Calculated properties

[r²SCAN] Hf₄N (Pm3̄m, No. 221): cell volume per atom = 18.1 Å³ per atom
[LDA+SOC] YInSc₂Te₂ (P4mm, No. 99): density of states within about 0.2 eV of the Fermi energy = 1.026 states/eV per atom